Computed values

θ-TaN(0001) capped by a complete NH layer in place of the next N plane, reaction N-H* + InMe3 → N-InMe2* + CH4 (first ligand exchange), 0.89 nm² cell | rev-vdW-DF2//r²SCAN+rVV10 (remark: r2SCAN+rVV10 missed its lab check on barriers; a structure isn't fully relaxed; its electronic state is in doubt) | activation barrier (from the adsorbed state) 0.95 eV | transition-state energy (relative to the separated reactants) 0.46 eV | reverse barrier (from the adsorbed products) 1.60 eV | overall barrier (largest rise from any state to a later one, desorption included) 0.95 eV
dimerized Ge(100)-(2×1), θ(H) = 1 ML, one H on every dimer atom, reaction Ge-H* + SiH(NMe2)3 → Ge-SiH(NMe2)2* + HNMe2 (ligand exchange on a hydrogen-ended surface), 1.28 nm² cell | RPBE//r²SCAN+rVV10 (remark: not checked against measurements) | activation barrier (from the adsorbed state) 0.96 eV | transition-state energy (relative to the separated reactants) 1.41 eV | reverse barrier (from the adsorbed products) 0.19 eV
α-cristobalite SiO2(101) at a hydroxyl coverage of 4.9 nm⁻² (one OH per silanol Si), reaction O-H* + Sn(iPr)(NMe2)3 → O-Sn(iPr)(NMe2)2* + HNMe2 (first ligand exchange), 1.63 nm² cell | r²SCAN+rVV10 (remark: this method missed its lab check on barriers; no saddle was found; the barrier from the intact adsorbed state is unknown) | activation barrier (from the start of the path) 0.00 eV
β-phase Si3N4(0001) with surface densities of 6.0 nm⁻² for fluorine and 6.0 nm⁻² for NH, ligand transfer F* + HBr → Br* + HF, which hands Br to a top Si atom (originally bonded to 3 N and 1 F), 1.50 nm² cell | ωB97M-V//r²SCAN+rVV10 (remark: r2SCAN+rVV10 missed its lab check on barriers) | activation barrier (from the adsorbed state) 2.23 eV | transition-state energy (relative to the separated reactants) 1.97 eV | reverse barrier (from the adsorbed products) 1.51 eV | overall barrier (largest rise from any state to a later one, desorption included) 2.23 eV
H-covered (110) surface of diamond, reaction H(g) + H* → H2(g) (abstraction by a radical) at a surface C atom, 1.07 nm² cell | HSE06-D3(BJ)//r²SCAN+rVV10 (remark: r2SCAN+rVV10 missed its lab check on barriers) | activation barrier (from the adsorbed state) 0.07 eV | transition-state energy (relative to the separated reactants) 0.09 eV | reverse barrier (from the adsorbed products) 0.44 eV | overall barrier (largest rise from any state to a later one, desorption included) 0.09 eV
otherwise clean GaN(10-10) containing one Si in the nearest equivalent top site not bonded to the site, reaction H* + H* → H2(g) (recombinative desorption) at two bonded surface atoms (Ga-H and N-H), 1.32 nm² cell | ωB97M-V//r²SCAN+rVV10 (remark: r2SCAN+rVV10 missed its lab check on barriers) | activation barrier 2.68 eV | reverse barrier (from the adsorbed products) 0.85 eV
H-covered Ge(001)-2×1, reaction SnCl4(g) + H* → SnCl3* + HCl(g) (exchange with a surface group; the two bonds swap partners) at a surface Sn atom next to Ge, 2.56 nm² cell | rev-vdW-DF2//r²SCAN+rVV10 (remark: not checked against measurements) | activation barrier (from the adsorbed state) 0.97 eV | transition-state energy (relative to the separated reactants) 0.60 eV | reverse barrier (from the adsorbed products) 1.50 eV | overall barrier (largest rise from any state to a later one, desorption included) 0.97 eV
otherwise hydrogen-terminated Si(001) 2x1 surface with rebonded SB-type steps, reaction SiH3Cl(g) → SiH2Cl* + H* (dissociative adsorption) at the two atoms of the upper terrace's last dimer (bare Si and bare Si), 4.73 nm² cell | HSE06-D3(BJ)//r²SCAN+rVV10 with a ωB97M-V cluster correction (remark: r2SCAN+rVV10 missed its lab check on barriers) | activation barrier (from the adsorbed state) 0.32 eV | transition-state energy (relative to the separated reactants) -0.06 eV | reverse barrier 2.32 eV | overall barrier (largest rise from any state to a later one) 0.32 eV